DFT results

| compound | space group | case | functional | remark | result |
|---|---|---|---|---|---|
| bare TiN(100) | - | bis(ethylcyclopentadienyl)ruthenium adsorbed on a full inhibitor layer of dichlorodimethylsilane (bound by SiMe2Cl2 → SiC2H6Cl* + Cl*; 1.7 per nm²), less one molecule per cell,, 1.78 nm² cell | transition-state theory on rev-vdW-DF2//r2SCAN+rVV10 | not checked against measurements; with estimated vibrations | Arrhenius activation energy of molecular desorption at 250 °C 1.09 eV; 150 °C rate constant for desorption as the intact molecule, as log10(k/s⁻¹) 5.3; 250 °C rate constant for desorption as the intact molecule, as log10(k/s⁻¹) 7.8; 350 °C rate constant for desorption as the intact molecule, as log10(k/s⁻¹) 9.4 |
| Si(100)-(2×1) with two H atoms per dimer, one at each end | - | surface Si atom (bonded to H and 2 Si, and to Cl of the adsorbate; 0.1 Å above the adsorbate-free surface's top heavy atom) beside reacted PCl3 (split into Cl2P (on Si) and Cl (on Si)), coverage 0.85 × 10¹⁴ cm⁻² | HSE06 ΔSCF on r2SCAN+rVV10 geometries | its lab check passed, but had no case like this; other products may be lower | Si 2p3/2 core-level binding energy (CLBE, from the surface's pre-adsorption vacuum level, aligned to one measured peak) 105.10 eV; Si 2p3/2 binding energy shift relative to the substrate peak 1.19 eV |
| α-quartz SiO2 | P3221 | F on O's site next to a vacancy of O, charge 0, spin 1/2, about C1 symmetry, nucleus: Si with 3 O at 1.62 to 1.63 Å and 1 Si at 2.40 Å, 2.4 Å from the atom with the most spin | hybrid DFT (HSE06) | the isotropic part lacks core polarization | weakest principal silicon-29 hyperfine coupling -234 MHz; intermediate-magnitude principal value of the ²⁹Si hyperfine tensor -236 MHz; largest-magnitude principal value of the ²⁹Si hyperfine tensor -271 MHz |
| dissociation of an isolated SnClI3 molecule into SnClI2 and I⁻ upon capture of a free electron | - | - | PBE0-D3(BJ)//ωB97X-D3(BJ) | not checked against measurements | thermodynamic energy threshold E_thr at 0 K -0.67 eV |
| (0001)-oriented β-Si3N4 with surface concentrations of 6.0 × 10¹⁴ NH2/cm² and 6.0 × 10¹⁴ NH/cm² | - | Hf atom (in Br3Hf; bonded to 3 Br, and to 4 N of the surface) of the adsorbed product of the step N-H* + HfBr4 → N-HfBr3* + HBr, coverage 0.67 × 10¹⁴ cm⁻² | PBEsol ΔSCF on r2SCAN+rVV10 geometries | its lab check passed, but had no case like this; its calibration, in a metal, may not carry over; the product may have lower forms; less sure, as electrons probably drifted into a level that the hole pulls down; less sure for a transition metal in a compound | Hf 4f7/2 core-level binding energy (CLBE, from the surface's pre-adsorption vacuum level, aligned to one measured peak) 19.87 eV |
| the reaction AlClF2* → AlF2* + Cl* on Al-terminated Al3Ta(110) | - | - | harmonic transition-state theory on r2SCAN+rVV10//rev-vdW-DF2 | the same calculation in rev-vdW-DF2 missed its lab check on barriers | log₁₀ of the forward rate constant k_f (s⁻¹) at 200 °C 3.6; log₁₀ of the forward rate constant k_f (s⁻¹) at 300 °C 5.2; log₁₀ of the forward rate constant k_f (s⁻¹) at 400 °C 6.4; 300 °C reverse rate constant per site at unit coverages, log10(k/s⁻¹) 11.8; log10 of the reactive sticking probability at 300 °C 0.0 |
| hydrogen transfer from adsorbed CH2CH to the Si-terminated TiSi(210) surface (b < c < a setting) to form adsorbed C2H2 | - | - | harmonic transition-state theory on rev-vdW-DF2 | this method missed its lab check on barriers | log₁₀ of the forward rate constant k_f (s⁻¹) at 200 °C 5.9; log₁₀ of the forward rate constant k_f (s⁻¹) at 300 °C 7.1; log₁₀ of the forward rate constant k_f (s⁻¹) at 400 °C 8.0; 300 °C reverse rate constant per site at unit coverages, log10(k/s⁻¹) 6.8 |
| clean (110) surface of tungsten | - | one impact of a neutral 15 eV Ar atom, 0° off normal, aimed 0.1 Å from the uppermost W, initial line of flight 0.10 Å from top W and 1.48 Å from W at depth 2.1 Å, T_sub = 0 K, depth w.r.t. the uppermost host atom (+ below, − above) | r2SCAN molecular dynamics | one trajectory, not a mean | rise in potential energy 51 fs into the simulation 1.86 eV; rise in potential energy 61.7 fs into the simulation 3.00 eV; rise in potential energy 72.2 fs into the simulation 4.25 eV; rise in potential energy 115.2 fs into the simulation 4.94 eV; rise in potential energy 157.2 fs into the simulation 4.33 eV |